DFT results

At the r²SCAN level, LuNa9Si4S12 in C2, monoclinic shows a r2SCAN gap without the coupling of 3.20 eV.